Calculated properties

Calculations on PbSnSi$_{6}$C$_{4}$Ge$_{4}$ (Amm2, orthorhombic) with MACE-MPA-0 (machine-learned potential) (remark: doubtful: it relaxed to a cell whose proportions differ from the given one's by over 8%) yield a v$_{t}$ (polycrystal) of 2.109 km/s and a Debye temperature from elastic constants of 275.0 K.
Calculations on TiCr2 (Fd-3m) with HLE17 yield a N(E) within ~0.4 eV of E$_{F}$ of 0.959 states/eV per atom.
Calculations on the neutral oxygen vacancy (site 2 of 4) in Al$_{2}$TiLa$_{3}$O$_{9}$ (Cmmm, orthorhombic) (supercell of 30 atoms) with HSE06 yield a N(E) within ~0.4 eV of E$_{F}$ of 0.002 states/eV per atom, a total magnetic moment per cell of 2 μB and a largest atomic spin magnetic moment of 0.677 μB.
Calculations on yttrium at the lanthanum position (4-fold site) in SnRu$_{2}$La$_{5}$ (Fmmm, orthorhombic) (substitution level 1/20) with optB88-vdW yield a N(E) within ~0.4 eV of E$_{F}$ of 0.869 states/eV per atom.
With r2SCAN, we obtain for InAg$_{2}$Zr(1 1 0) surface (Fm$\bar{3}$m, cubic) (slab thickness = 9.5 Å) a N(E) within ~0.2 eV of E$_{F}$ of 0.631 states/eV per atom.
With HISS, we obtain for Mg$_{2}$SSe (I$\bar{4}$2d, tetragonal) a calculated direct band gap of 4.446 eV.
Calculations on the neutral barium vacancy (site 1 of 2) in NbBiBa$_{2}$O$_{6}$ (R3, rhombohedral) (supercell of 30 atoms) with LDA (remark: doubtful) yield a total magnetic moment per cell of 0.000 μB.
Calculations on the (001) surface of VB3 (C2/m) (11.0 Å film) with PBEsol yield a vacuum work function of 4.45 eV.
Calculations on MgRbSb (P4/nmm, tetragonal) with r2SCAN yield an atomic volume of 34.1 A^3/atom.
Calculations on the neutral sulfur vacancy (site 1 of 3) in W$_{3}$NbS$_{3}$Se$_{5}$ (P3m1, trigonal) (supercell of 36 atoms) with GFN1-xTB (tight binding) (remark: doubtful: it relaxed to a cell whose proportions differ from the given one's by over 8%) yield a N(E) within ~0.4 eV of E$_{F}$ of 0.370 states/eV per atom.
With HISS+SOC, we obtain for Zn$_{5}$TiHf$_{4}$(1 1 0) surface (P4/mmm, tetragonal) (slab thickness = 4.6 Å) (remark: doubtful) a vacuum work function of 4.26 eV.
Calculations on a neutral Ga-on-In antisite (next to 2 P and 2 Sb) in In2Ga3P2Sb3 (Cm) (30-atom cell, from the pure elements) with PBEsol yield a defect formation energy of -0.10 eV.